Computed values

Task: estimate the r2SCAN result for Ba2AlF7 [P4/nmm].
Answer: magnetic moment 0.00 μ_B/atom

Task: estimate the r2SCAN result for Mn4Os2TlTe2 [I4/mmm].
Answer: magnetic moment 0.00 μ_B/atom

Q: What does r2SCAN give for Cs2RbMoO3F3 [R3m]?
A: The magnetic moment is 0.00 μ_B/atom.

Task: estimate the r2SCAN result for La2Mn2Si2O [P42/nmc].
Answer: magnetic moment 0.00 μ_B/atom

Q: What does r2SCAN give for cubic perovskite LAO?
A: The magnetic moment is 0.00 μ_B/atom.

Q: What does r2SCAN give for Sr3MoON3F [R3m]?
A: The magnetic moment is 0.00 μ_B/atom.

Task: estimate the r2SCAN result for paraelectric barium monoaluminate.
Answer: magnetic moment 0.00 μ_B/atom

Task: estimate the r2SCAN result for lithium fluoride [R-3m].
Answer: magnetic moment 0.00 μ_B/atom

Q: What does r2SCAN give for K3MoO4F [R3m]?
A: The magnetic moment is 0.00 μ_B/atom.

Task: estimate the r²SCAN+rVV10 result for Ca9Sb6O2 [I4/m].
Answer: magnetic moment 0.00 μ_B/atom

Q: What does r2SCAN give for BaCoO2 [I-42d]?
A: The magnetic moment is 0.00 μ_B/atom.

Task: estimate the r²SCAN+U result for HTT La2NiO4.
Answer: magnetic moment 0.00 μ_B/atom

Task: estimate the r2SCAN result for yttrium fluoroselenide [P4/nmm].
Answer: magnetic moment 0.00 μ_B/atom

Q: What does r²SCAN+U give for manganese monoxide [P42/mnm]?
A: The magnetic moment is 0.00 μ_B/atom.

Task: estimate the r2SCAN result for CoMnSe2 [I-42d].
Answer: magnetic moment 0.50 μ_B/atom

Task: estimate the r2SCAN result for MnNiZn [P-4m2] (remark: the magnetic order is undecided).
Answer: magnetic moment 1.45 μ_B/atom